When the reaction O-BCl2* + N2H4 → O-BCl(NHNH2)* + HCl (co-reactant's ligand exchange; following O-H* + BCl3 → O-BCl2* + HCl; the grafted B is bonded to one O of the surface) on α-cristobalite SiO2(101) surface with 4.9 single silanol groups/nm² (simulation cell of area 1.63 nm²) is calculated with HSE06-D3(BJ)//r2SCAN+rVV10 (remark: not checked against measurements), the ΔE_ads of the pre-reaction complex (negative when bound) is -1.75 eV, the reaction energy after byproduct desorption, relative to the separated reactants is -0.38 eV and the ΔE_rxn (separated reactants → separated products, best site found) is -0.74 eV.